DFT results

| compound | symmetry | theory | volume [Å³/atom] |
|---|---|---|---|
| Mg2Pt5P2 | P4/mmm | MS-B86bl | 15.3 |